DFT results

SiO2(101) surface (α-cristobalite) bearing 4.9 OH/nm² as single silanols, reaction O-Hf(MeCp)2(OMe)* + H2O → O-Hf(MeCp)2(OH)* + MeOH (co-reactant's ligand exchange; following O-H* + Hf(MeCp)2Me(OMe) → O-Hf(MeCp)2(OMe)* + CH4; the grafted Hf is bonded to one O of the surface), 1.63 nm² surface cell
functional: transition-state theory on HSE06-D3(BJ)//r2SCAN+rVV10
remark: r2SCAN+rVV10 missed its lab check on barriers; a higher saddle may lie on the way
log10 of the rate constant in s⁻¹ from the adsorbed state at 300 °C: -0.4
log10 of the rate constant in s⁻¹ from the adsorbed state at 400 °C: 1.4

pristine Ir(111) surface, reaction Me* → CH2* + H* (ligand's decomposition on a metal; following CH4 → Me* + H), 1.02 nm² surface cell
functional: transition-state theory on RPBE//r2SCAN+rVV10
common logarithm of the reaction rate constant over the barrier (s⁻¹) at T = 100 °C: 6.7
common logarithm of the reaction rate constant over the barrier (s⁻¹) at T = 200 °C: 7.8
common logarithm of the reaction rate constant over the barrier (s⁻¹) at T = 300 °C: 8.5
common logarithm of the reaction rate constant over the barrier (s⁻¹) at T = 400 °C: 9.1

freestanding HfO2 membrane with (001) faces and 5 cation layers, derived from the monoclinic P21/c polymorph, without adsorbed species
functional: one-shot HSE06 on r2SCAN+rVV10 orbitals and geometries
remark: not checked against measurements; the k-mesh can miss a band edge
electron affinity from the bulk CBM, averaged over both surfaces: 2.76 eV

low-density amorphous InGaZnO4 (4.75 g/cm³), In atom (bonded to 5 O; 3.93 Å from the defect) at interstitial H (charge +1; as a hydroxyl; nearest metals In at 2.7 Å, In at 2.8 Å, Zn at 2.9 Å, In at 3.2 Å and In at 3.6 Å)
functional: r²SCAN
remark: such values missed their lab check, which had only other elements; a learned potential made the glass; includes a lasting rearrangement of the glass
¹¹⁵In NQCC (C_Q): 223 MHz
EFG asymmetry parameter η: 0.86

the aqueous oxidation of the Si-H bond of SiHF2-H by H2O2, 3 further explicit waters, etchant at 1 mol/L, multistep oxidation
functional: ωB97M-V/C-PCM//B3LYP-D4
remark: this method missed its lab check
G(reactant complex) − G(separated reactants) at 25 °C: 22.4 kJ/mol
ΔG‡(TS1) vs. separated reactants (Si–O formation + H transfer, 25 °C): 42.8 kJ/mol
G(adduct intermediate) − G(separated reactants) at 25 °C: 38.2 kJ/mol
Gibbs energy of the second transition state relative to the separated reactants (Si-O forms, H-O forms, Si-H breaks, O-O breaks and H transfer, 25 °C): 88.1 kJ/mol
Gibbs energy ΔG of the post-reactive complex relative to the reactants at infinite separation (25 °C): -437.9 kJ/mol

gas-phase DEA pathway from Pd(O2CH)2 to the fragment anion O2CH⁻ and its neutral counterpart Pd(O2CH)
functional: ωB97M-V//ωB97X-D3(BJ)
remark: not checked against measurements
thermochemical threshold Eth(0 K): -0.23 eV

ligand redistribution Ga(C2H5)3(g) + Al(CH3)3(g) → Ga(C2H5)2(CH3)(g) + Al(C2H5)(CH3)2(g)
functional: collision-limit rate theory on ωB97M-V//ωB97X-D3(BJ)
remark: not checked against measurements; no saddle was found, and the real rate may be far lower
log10 of the upper-bound bimolecular rate constant in cm³/(molecule·s) at 100 °C (high-pressure limit): -9.5
log10 of the upper-bound bimolecular rate constant in cm³/(molecule·s) at 200 °C (high-pressure limit): -9.5
log10 of the upper-bound bimolecular rate constant in cm³/(molecule·s) at 300 °C (high-pressure limit): -9.4
log10 of the upper-bound bimolecular rate constant in cm³/(molecule·s) at 400 °C (high-pressure limit): -9.4

Al [Fm-3m], Pt replacing Al at the peak of the γ-surface path for a 1/6[11-2] displacement on (111)
functional: r²SCAN
remark: not checked against measurements
E_seg at the site nearest the fault plane, negative for binding: -0.022 eV
minimum segregation energy among sites near the fault, negative if attractive: -0.048 eV
change in fault energy per 1% of sites, estimated for a dilute random solid solution: 0.1 mJ/m²

fragmentation of adsorbed SiBrCH3 into CH3 and SiBr adspecies on Si-terminated t-MoSi2(112)
functional: harmonic transition-state theory on r2SCAN+rVV10//rev-vdW-DF2
remark: the same calculation in rev-vdW-DF2 missed its lab check on barriers; the surface itself rearranges
log10 of the forward rate constant in s⁻¹ at 200 °C: 0.0
log10 of the forward rate constant in s⁻¹ at 300 °C: 2.2
log10 of the forward rate constant in s⁻¹ at 400 °C: 3.8
log10 of the site-normalized backward rate constant in s⁻¹ at unit coverages, 300 °C: 0.3

monoclinic ZrO2, point defect Mn_Zr
functional: r2SCAN with HSE06 band edges
remark: this method missed its lab check on levels
E_ZPL (electron capture, initial charge 0): 2.78 eV
lattice relaxation energy for electron capture by the 0 charge state: 1.12 eV
⟨ħω⟩ (e⁻ capture, initial q = 0): 69 meV
lower-bound Huang-Rhys factor for capture of an electron by the defect with charge 0: 16.3
classical barrier for electron capture by multiphonon emission at a center of charge 0: 0.61 eV
PL band width W(300 K) for electron capture by the 0 state: 0.70 eV

a Si vacancy near the interface of SiO2 on Si(110), 4.7 Å into the Si from interface 1, at a site bonded to 4 Si, Fermi level at the VBM of Si, against Si
functional: HSE
remark: one site in one model; a nearby site is lower; a lower state of another sort isn't counted; not checked against measurements
defect formation energy E_f for q = +2: 4.44 eV
defect formation energy E_f for q = +1: 4.20 eV

gaseous Al(vinyl)Cl⁻, anion of: chloro(vinyl)aluminium
functional: ωB97M-V//ωB97X-D3(BJ)
multiplicity of the most stable spin state: 1

C at the Σ13(431)[-111] symmetric tilt GB in bcc Mo, GB solute coverage = 0.99 atoms nm⁻²
functional: GGA-PBEsol
remark: the same calculation in r2SCAN missed its lab check
min. E_seg, E(most stable segregation site) − E(most stable site in bulk Mo): -1.77 eV

gas-phase oxidative addition Ir(EtCp) + CH4 → IrH(EtCp)(CH3)
functional: PW6B95-D3(BJ)//ωB97X-D3(BJ)
remark: the same calculation in ωB97M-V missed its lab check on activation energies; strong spin-orbit coupling is left out
enthalpy of the singlet transition state for step 2 of 2 relative to the separated reactants at 298 K: -52.7 kJ/mol

Ca + Sc system (two neutral atoms in free space), lowest electronic state found, unrestricted calculation
functional: scalar-relativistic r2SCAN
net number of unpaired spins at a separation of 0.2 Å: 1
net number of unpaired spins at a separation of 0.25 Å: 3
net number of unpaired spins at a separation of 0.3 Å: 3
net number of unpaired spins at a separation of 0.35 Å: 3
net number of unpaired spins at a separation of 0.4 Å: 1
net number of unpaired spins at a separation of 0.45 Å: 1

gas-phase reaction LaPh3 → LaPh2 + Ph
functional: a collision-limit estimate on r2SCAN-D4//PBE0-D3(BJ)
remark: not checked against measurements
log10 k∞ (s⁻¹), upper bound, 200 °C: -14.3
log10 k∞ (s⁻¹), upper bound, 300 °C: -8.5
log10 k∞ (s⁻¹), upper bound, 400 °C: -4.4

gaseous CdI2⁺, doublet, cation of: cadmium diiodide
functional: ωB97X-D3(BJ)
zero-point vibrational energy (ZPVE): 0.030 eV

AlN(0001), with NH2 on three in four of the top Al atoms and NH3 on the rest, carrying the product of Mo(CO)6 → Mo(CO)5* + CO, reaction Mo(CO)5* + H2 → Mo(CO)5(H2) (which leaves the surface), 1.00 nm² cell, gas at 10 Pa
functional: transition-state theory on rev-vdW-DF2//r2SCAN+rVV10
remark: not checked against measurements; the polar slab has an unscreened field
Arrhenius activation energy of the surface reaction starting from the adsorbed state at 250 °C: 0.90 eV
log k (base 10, k in s⁻¹) for the surface reaction from the adsorbed state at 250 °C: 2.7
log10 kr (reverse reaction, kr in s⁻¹) at 250 °C: 8.3
log10 of the reaction probability at 250 °C: -9.2

W(110) whose terrace holds 0.9 F atoms per nm², etch step *WOF3 + *F → WOF4(g) (the W is an adatom, and takes F from the terrace), 1.13 nm² surface cell
functional: rev-vdW-DF2//r2SCAN+rVV10
remark: not checked against measurements
ΔEr for forming the separated products: 3.47 eV
surface reaction energy before product desorption: 0.66 eV
desorption energy of the volatile product: 2.81 eV

(In, Nb)-codoped t-HfO2 (P42/nmc) with dopants on 12.5% and 12.5% of cation sites, respectively, zero pressure, one Hf24In4Nb4O64 SQS
functional: r2SCAN+rVV10
remark: not checked against measurements; the tetragonal cell is distorted, and is tetragonal only on average
shortest cell edge in the pseudocubic setting: 5.055 Å
intermediate axis length of the pseudocubic unit cell: 5.071 Å
longest pseudocubic axis: 5.221 Å

gaseous GaBr2I, name: dibromoiodogallium
functional: B2GP-PLYP-D3(BJ)//ωB97X-D3(BJ)
remark: not checked against measurements; probably a little low, as the bonds to iodine come out too short
electron affinity at the fixed neutral geometry: 0.75 eV
vertical detachment energy of the anion: 3.04 eV

[Ni(C2HO4)(H2O)5]⁺ in aqueous solution, octahedral, triplet, ligand bound by 1 carboxyl O, protonated at carboxyl O; ligand, in any protonation state: oxalate
functional: B3LYP-D4/C-PCM with no outer waters
bond distance d(O–H) for the H with the most positive atomic charge: 0.971 Å
zero point energy EZP: 425.0 kJ/mol
CN(Ni): 6

reactant complex of the gas-phase reaction MoO2Br2 + Si(OH)(CH3)(OSiH3)2 → MoO2(OSi(CH3)(OSiH3)2)Br + HBr, singlet; second reactant: a molecular model of a silanol beside a methyl; surface modeled: a low-k organosilicate
functional: PW6B95-D3(BJ)//ωB97X-D3(BJ)
remark: not checked against measurements
relative enthalpy at 298 K (vs. separated reactants): -53.3 kJ/mol

gas-phase reaction Hf(NMe2)3(NEt2) → Hf(NHEt)(NMe2)3 + C2H4
functional: transition-state theory on r2SCAN-D4//PBE0-D3(BJ)
remark: not checked against measurements
log10 k∞ (s⁻¹) at 200 °C: -16.3
log10 k∞ (s⁻¹) at 300 °C: -11.1
log10 k∞ (s⁻¹) at 400 °C: -7.5